PBEsol gives Ti₂NbHfSi₄ [Pmmm] an energy of formation of -0.53 eV/atom. PBEsol predicts that La₄TiTeSe₂ [I4/mmm] has a density of states within about 0.2 eV of the Fermi level of 0.869 states/eV per atom, a spin polarisation near the Fermi level of -11.05 % and a largest spin moment on one atom of 1.420 μB. HSE06 gives Ni₆N [P3̄1m] a calculated band gap of 0.00 eV. rev-vdW-DF2 predicts that Au₂InGa₂ [P6₃/mmc] has a volume of 20.7 Å³/atom. PBEsol gives NbAuGa [P6̄m2] an energy of formation of -0.24 eV/atom. PBEsol gives zircon-type hafnium orthosilicate (+1% [001] uniaxial strain, lateral dimensions fixed) (remark: doubtful: two programs disagree under PBEsol) a mean electron mass of 4.94 m_e. HSEsol gives PbCoS2 [P4/nmm] (spins ferromagnetic) (remark: doubtful) a largest spin moment on one atom of 1.392 μB. r²SCAN predicts that B19 TiAu (P = 2.5 GPa) (remark: doubtful) has a net moment of 0.54 μB/atom. PBEsol gives CoIrNi₂Si₄ [Pmm2] a volume of 11.8 Å³/atom. HLE17 gives AlB₃P₃As [Cm] a calculated band gap of 1.44 eV. rev-vdW-DF2 predicts that SrGeH₆ [Fm3̄m] has a Poisson's ratio (Hill average) of 0.305, a longitudinal speed of sound in a polycrystal of 4.484 km/s, a transverse speed of sound in a polycrystal of 2.377 km/s and an elastic Debye temperature of 309.9 K. AM05 gives CaSO4 [I41/a] (remark: doubtful) a mean electron mass of 1.08 m_e. LAK predicts that Nb2AsP [Cm] (-1.5% uniaxial strain along [001]) has a density of states within about 0.4 eV of the Fermi level of 0.228 states/eV per atom. r²SCAN predicts that Cu₂GeS₃ (copper germanium sulphide) [Imm2] ((100)-plane biaxial strain: +3%) (remark: doubtful) has an energy relative to the unstrained cell of 13.67 meV/atom. revTPSS predicts that Y₂ScGaN₄ [Pmm2] (fixed Y₂ScInN₄ cell) has a calculated band gap of 0.62 eV. r²SCAN gives Pt₅Cu₂Al₇ [Cmmm] ((001)-plane biaxial strain: -2.4%) a volume of 13.8 Å³/atom. SCAN+rVV10 predicts that Pd₃Sn [P6₃/mmc] has an energy of formation of -0.47 eV/atom. PBEsol predicts that YIn3C3 [P63/mmc] has a volume of 16.0 Å³/atom. PET-OMAD-S (machine-learned potential) predicts that BaSr₃Zr₄O₁₂ [P4̄2m] ((001)-plane biaxial strain: +0.5%) has an energy relative to the unstrained cell of 0.589 meV/atom and a mean in-plane stress, positive in tension of 1.355 GPa. r²SCAN predicts that Ti₄RhCo₃ [P4/mmm] (fixed Sc₄RhCo₃ cell) has a mean distance to the nearest neighbour of 2.700 Å and a mean distance from the Ti site to its first shell of neighbours of 2.832 Å. MACE-MPA-0 (machine-learned potential) gives MnIr₂Ga [Fm3̄m] a volume of 14.1 Å³/atom. r²SCAN predicts that MgAg₂TeSe₄ [Imma] (Imma ordering, 62% unlike pairs) has a calculated band gap of 0.00 eV. PBEsol gives TiWNbC3 [P3m1] a density of states within about 0.2 eV of the Fermi level of 0.367 states/eV per atom. WC gives chalcopyrite CdSnAs2 [I-42d] (+1.5% biaxial strain in the (110) plane) a volume of 28.4 Å³/atom. BEEF-vdW predicts that Ti₄Ru₃Cu [C2/m] has a density of states within about 0.4 eV of the Fermi level of 0.623 states/eV per atom. PBEsol+D3 gives PbFCl-type BaFI a lowest optical phonon at the zone centre (negative if imaginary) of 69.13 cm⁻¹. HSE06 predicts that Au3Ni4In2 [C2/m] (+1% biaxial strain in the (001) plane) has a density of states within about 0.2 eV of the Fermi level of 0.296 states/eV per atom, an energy relative to the unstrained cell of 2.505 meV/atom and a mean in-plane stress, positive in tension of 2.607 GPa. PBEsol predicts that CuAgSb₂Se₄ [Pmn2₁] has a mean electron mass of 0.55 m_e. AM05 predicts that Ni3Si [Pm-3m] (-1% biaxial strain in the (110) plane) has a density of states within about 0.2 eV of the Fermi level of 0.547 states/eV per atom, a mean Fermi velocity of 1.509 10⁵ m/s, an energy relative to the unstrained cell of 2.459 meV/atom and a mean in-plane stress, positive in tension of -4.075 GPa. PBEsol predicts that Ta₄CoW₅ [P4/mmm] has a lowest optical phonon at the zone centre (negative if imaginary) of 44.42 cm⁻¹. PBEsol gives WMoRuCu [Pmm2] a density of states within about 0.2 eV of the Fermi level of 0.748 states/eV per atom and a mean Fermi velocity of 3.937 10⁵ m/s. WC predicts that FeAuSb₄ [P2/m] ((001)-plane biaxial strain: +1.5%) has a volume of 23.3 Å³/atom.